DFT results

crystal, system, theory, remark, solution energy (taking up monoclinic ZrO2 and giving off monoclinic HfO2) [eV per Zr]
"slab model of the orthorhombic Pca21 HfO2 (001) surface (free-standing, 6 cation layers)", "polar axis c, 1×2 cell, with 2 × (OH⁻ added on the positive face and H⁺ added on the negative face), doped with 1 Zr for Hf per 52 Å² cell, dopants in the middle layers", r²SCAN on r²SCAN+rVV10 geometries, not checked against measurements, -0.018